DFT results

At the ωB97M-V/SMD//B3LYP-D4 with no outer waters level, aqueous [Ga(C6H12NO4)(H2O)2]²⁺ (octahedral, singlet, ligand bound by 2 alcohol OH, 1 amine N and 1 carboxyl O, protonated at coordinated alcohol O ×2; ligand, in any protonation state: bicinate) shows a Wiberg bond order from Ga to the ligand's carboxyl O of 0.49, a Wiberg bond order from Ga to the ligand's alcohol OH of 0.36, a Wiberg bond order from Ga to the ligand's amine N of 0.39, a lowest Wiberg bond order from Ga to water of 0.38 and a highest Wiberg bond order from Ga to water of 0.43.